Q: What does HSE03 give for zinc-blende GaN in F-43m, no. 216?
A: The calculated band gap is 2.77 eV.
As measured, GaN (F-43m) has a band gap of 3.23 eV (β, 300 K, direct).